First-principles data

r²SCAN run on SrS3 (Aea2, #41), biaxially strained by +2.4% in the (001) plane, cell otherwise fixed (remark: doubtful: two programs disagree under PBEsol) finished: CBM effective mass = 0.82 m_0
HSEsol run on LiScSe2 (P3m1, #156) finished: CBM effective mass = 0.78 m_0